DFT results

Within GGA-PBEsol, Ni₄PtIrFe₂ (space group Pmm2, #25) is found to have a N(E) within ~0.2 eV of E$_{F}$ of 1.022 states/eV per atom, a near-E$_{F}$ spin polarization of -21.76 % and a max. atomic spin moment m$_{s}$ of 2.922 Bohr magnetons.
Pd$_{3}$PtGe$_{4}$ (space group #6) was studied in RPBE, where its N(E) within ~0.2 eV of E$_{F}$ equals 0.290 states/eV per atom.
Within GGA-PBE, rutile SnO2 (space group P42/mnm) (at 8 GPa) is found to have a direction-averaged hole mass m$_{h}$ (harmonic mean) of 1.471 mₑ.
GaSc$_{2}$N$_{3}$ (space group #164) (biaxial ε$_{∥}$ = -1%, (0001) plane) was studied in GGA-PBEsol, where its minimum optical phonon frequency ω$_{min}$ at the Γ point (imaginary modes negative) equals 123.8 cm-1, its orientationally averaged electronic relative permittivity ε$_{r}$,∞ equals 9.726 and its direction-averaged n(0) equals 3.119.